Simulation summary

a shorted capacitor of tetragonal (P4mm) PbTiO3 (001) between Pt(001) electrodes, 17 cation planes thick, ending in TiO2, fcc Pt strained to fit the film, abrupt single-domain model, with Zr in place of all the outermost cations at its top interface, polarized toward the top interface, planes counted from the interface that the polarization points away from by r2SCAN+rVV10 (remark: not checked against measurements) → plane-resolved DOS at E = E<sub>F</sub> in cation plane no. 13 7.1e-05 per eV per cation, plane-resolved DOS at E = E<sub>F</sub> in cation plane no. 14 0.00035 per eV per cation, plane-resolved DOS at E = E<sub>F</sub> in cation plane no. 15 0.0036 per eV per cation, plane-resolved DOS at E = E<sub>F</sub> in cation plane no. 16 0.010 per eV per cation, plane-resolved DOS at E = E<sub>F</sub> in cation plane no. 17 0.056 per eV per cation
clean RuAl(110) surface, N atom (bonded to N) of intact adsorbed N2, surface coverage 1.00 nm⁻² by RPBE ΔSCF on r2SCAN+rVV10 geometries (remark: its lab check passed, but had no case like this) → E<sub>B</sub>(N 1s) (E<sub>F</sub> = 0, calibrated to one experimental line) 398.50 eV
amorphous TiO2 with 4.1 OH per nm², bis(ethylcyclopentadienyl)ruthenium adsorbed on a full inhibitor layer of acetylacetone (enol) (bound by Hacac + OH* → C5H7O2* + H2O; 2.0 per nm²), 1.46 nm² cell, gas at 10 Pa by transition-state theory on optB88-vdW//r2SCAN+rVV10 (remark: not checked against measurements; one patch of a glass that a learned potential made; with estimated vibrations) → log10 of the equilibrium fractional coverage by the intact molecule at 250 °C, ignoring reactions -1.5
monoclinic hafnium oxide, Mg incorporated on the Hf sublattice, total magnetic moment 0 μB for q = 0 and 1 μB for q = -1 by DFT-HSE06 (remark: one charge is never the lowest (negative U); from an extrapolated curve; such values missed their lab check) → energy released on relaxing charge state 0 from the equilibrium geometry of charge state -1 to its own 2.66 eV
tetragonal (P42/nmc) HfO2 with Al on 12.5% of the cation sites and F on 6.25% of the anion sites, stress-free, one quasi-random Hf28Al4O60F4 cell by r2SCAN+rVV10 (remark: the tetragonal cell is distorted, and is tetragonal only on average) → cell volume normalized per cation site 32.70 Å^3
one H2 molecule on free-standing monolayer h-BN with a single B vacancy, dissociated and chemisorbed by RPBE-D3(0) on r2SCAN+rVV10 geometries (remark: one such state, which may not be the lowest) → total spin magnetic moment 1 μB
reaction Co(iPr-dad)2* → Co(CH3CH(CH3)NCHCNCH(CH3)CH3)(iPr-dad)* + H* on Co/Si-terminated CoSi(100), iPr-dad: 1,4-diisopropyl-1,4-diazabutadiene by RPBE//rev-vdW-DF2 → transition-state energy referenced to the vapour-phase reactant 1.06 eV
amorphous InGaO_x (In/Ga = 1/2), Ga atom (bonded to 5 O; 2.61 Å from the defect) at an O vacancy (charge +2; the missing O was bonded to 1 In and 2 Ga; nearest metals Ga at 2.1 Å, In at 2.1 Å, Ga at 2.2 Å, Ga at 2.6 Å and Ga at 3.4 Å) by DFT-r2SCAN (remark: such values missed their lab check; a learned potential made the glass; includes a lasting rearrangement of the glass; the sign means little, as η is near 1) → ⁷¹Ga quadrupole coupling C_Q (eQV_zz/h) -6.2 MHz, quadrupolar asymmetry parameter η<sub>Q</sub> 0.92
La-substituted polar orthorhombic Hf<sub>0.5</sub>Zr<sub>0.5</sub>O<sub>2</sub> with La on 6.25% of cation sites and 1.56% of the O sites vacant to compensate it, (111) film, +2% biaxial strain, one Hf<sub>15</sub>Zr<sub>15</sub>La<sub>2</sub>O<sub>63</sub> SQS by r2SCAN+rVV10 → cell volume normalized per cation site 34.92 Å^3, d<sub>polar</sub>, anion average, referenced to fluorite sites 0.258 Å, average biaxial film stress σ<sub>f</sub> (compressive negative) 6.1 GPa
zinc-blende InP (F-43m), Fe on In's site, net spin 5 μB at charge 0 and 4 μB at charge -1 by HISS (remark: this level is far from its measurements) → ΔQ in the one-dimensional configuration coordinate diagram (0/-1) 1.36 amu^½ Å, maximum ionic displacement between the 0 and -1 charge states 0.05 Å
dissociation of adsorbed SiBr<sub>3</sub>Cl into SiBr<sub>2</sub>Cl* and Br* on Si-terminated Mo<sub>3</sub>Si(110) by RPBE//rev-vdW-DF2 (remark: not checked against measurements) → reaction energy with each species adsorbed separately -1.30 eV
fcc Cu(110) surface with an added Cu layer whose lattice sites are randomly filled to a coverage of 0.5 ML, 2-sample average, 108 Å² lateral cell by r2SCAN + Boltzmann transport (remark: this method missed its lab check) → diffuse scattering fraction 1 - p (0 for specular scattering) 0.329, one surface's contribution to (ρ − ρ<sub>0</sub>)d in a thick film, averaged over all current directions 4.33 μΩ cm nm, surface-scattering contribution to the resistivity–thickness product per surface, thick-film limit, current along [1-10] 4.15 μΩ cm nm, surface-scattering contribution to the resistivity–thickness product per surface, thick-film limit, current along [001] 4.50 μΩ cm nm
thermal ALD of Ru on Ru(0001) from Ru(1,3-cyclohexadiene)(CO)<sub>3</sub>, followed by N<sub>2</sub>H<sub>4</sub>, doses: 10 Pa for 2 s then 100 Pa for 10 s, with 5 s purges, chd: 1,3-cyclohexadiene by a mean-field microkinetic model on RPBE//rev-vdW-DF2 (worse than guessing on published processes) (remark: this model missed its lab check; the model has no sink for the precursor's carbon, so any that stays limits growth; unlimited, CVD-like growth from an endless supply of gas) → net areal density of Ru atoms added per cycle at 100 °C 0.80 atoms/nm², net areal density of Ru atoms added per cycle at 200 °C 150 atoms/nm², net areal density of Ru atoms added per cycle at 300 °C 2900 atoms/nm², net areal density of Ru atoms added per cycle at 400 °C 17000 atoms/nm²
MoI<sub>2</sub> (molybdenum diiodide) (Cmce) by rev-vdW-DF2 (remark: not checked against measurements) → formation energy per atom (from solid Mo and I₂ gas) -0.6 eV per atom
Cl on O's site in amorphous InGaZnO4, at an O site originally bonded to Ga at 1.82 Å, In at 2.10 Å, In at 2.11 Å by DFT-r2SCAN (remark: a learned potential made the glass; not checked against measurements; one site in one model) → reaction energy for filling the oxygen vacancy with ½Cl<sub>2</sub> (charge state 0 → +1, Fermi level at the CBM, negative if favorable) -2.82 eV, reaction energy for filling the oxygen vacancy with ½Cl<sub>2</sub> (charge state +2 → +1, Fermi level at the CBM, negative if favorable) -2.57 eV
initially clean wurtzite ZnO(10-10) surface after adsorption of 8.9 HF molecules per nm², removal of one surface atom as H2O(g), surface unit cell of 1.34 nm² by rev-vdW-DF2//r2SCAN+rVV10 (remark: not checked against measurements; a rebuilt layer, which a real surface needn't reach; an upper bound) → lowest-energy removal cost among the sites examined, any ligands taken off the surface 0.83 eV